crystal	space group	case	observed	theory	remark	result
TlBi5B10O24	Pc	-	-	HSE06+D3	-	volume 11.4 Å³/atom
rhombohedral MgHfO3 (0001)	R-3	-	-	DFT (r2SCAN)	about 1.4 eV more on a face of like energy	semilocal ionisation energy 6.02 eV; semilocal electron affinity 0.40 eV
orthorhombic Hf3Ge2As4 (101)	Pnma	-	-	RPBE	-	adsorption energy of H by RPBE -0.58 eV
Ba2Sr2O(O2)3	P4/mmm	(001) surface	-	r2SCAN+rVV10	the crystal distorts in a learned potential	semilocal ionisation energy 4.62 eV; semilocal electron affinity 2.24 eV
SrPdSe	F-43m	-	-	DFT (r2SCAN)	-	formation energy -1.14 eV/atom
hexagonal CuV3N2	P-6m2	-	-	DFT (r2SCAN)	-	bulk modulus 198 GPa
calcite-type FeBO3	-	-	ordered moment 4.7 μB (for Fe, 77 K), saturation magnetisation 0.0115 T (300 K, weak ferromagnetic moment)	DFT (r2SCAN)	-	largest atomic moment 3.94 μB; magnetisation 0.00 T; lead of parallel spins over the best other order -165 meV per magnetic atom
orthorhombic ScNiSi2	Cmcm	-	-	DFT (r2SCAN)	-	mean energy of a set of vacancies 1.65 eV
tetragonal SrAl2Te4	I422	-	-	HSE06 with spin-orbit coupling where it matters, at 300 K	-	density-of-states mass of the holes in HSE06 0.70 mₑ
rhombohedral Sc2Hf10Ga4C7Br	R-3m	-	-	DFT (r2SCAN)	-	formation energy -0.94 eV/atom
L12 FePd3 (221)	Pm-3m	-	-	DFT (r2SCAN)	-	work function 4.65 eV
orthorhombic AcInGe (010)	Cmcm	-	-	DFT (r2SCAN)	-	surface energy 0.66 J/m2